Calculated properties

w-AlN, potassium at the aluminum position, charge +1, spin 3/2, about C3v symmetry, nucleus: N with 3 Al at 1.82 to 1.83 Å and 1 K at 2.39 Å, 3.78 Å from the atom with the most spin; DFT-HSE06 (remark: a state with opposed spins is lower; the ground state is unsure); ¹⁴N A-tensor eigenvalue of smallest magnitude -0.20 MHz; principal component of A(¹⁴N) with the second-largest magnitude -0.20 MHz; principal ¹⁴N hyperfine coupling constant of largest magnitude 1.89 MHz; core-polarization contribution to the ¹⁴N isotropic hyperfine coupling constant -0.65 MHz
hexagonal GaN, arsenic–manganese complex (As_N–Mn_Ga), charge +2, spin 1, about C3v symmetry, nucleus: N with 1 Mn at 1.81 Å and 3 Ga at 2.01 to 2.03 Å, 1.81 Å from the atom with the most spin, mean of 3 alike; DFT-HSE06; ¹⁴N A-tensor eigenvalue of smallest magnitude 0.57 MHz; principal component of A(¹⁴N) with the second-largest magnitude -4.30 MHz; principal ¹⁴N hyperfine coupling constant of largest magnitude -9.97 MHz; core-polarization contribution to the ¹⁴N isotropic hyperfine coupling constant 3.00 MHz
h-BN [P63/mmc], C on B's site next to interstitial H, at the measured lattice, charge +1, spin 1/2, about C3v symmetry, nucleus: N with 3 B at 1.43 to 1.46 Å, 3.23 Å from the atom with the most spin, mean of 3 alike; DFT-HSE06 (remark: this charge is never the stable one); ¹⁴N A-tensor eigenvalue of smallest magnitude -0.22 MHz; principal component of A(¹⁴N) with the second-largest magnitude -0.47 MHz; principal ¹⁴N hyperfine coupling constant of largest magnitude 4.81 MHz; core-polarization contribution to the ¹⁴N isotropic hyperfine coupling constant -1.80 MHz